LaCoO2 (R-3m) by r2SCANh => calculated least direct gap 2.23 eV, density 5.26 g/cm³
Cu2CdSiS4 (Pmn21) by r2SCAN => density 4.30 g/cm³, energy above competing phases -17 meV/atom, cohesive energy 3.81 eV/atom; vs measured: density 4.2621 g/cm³ (low-temperature, orthorhombic, X-ray density)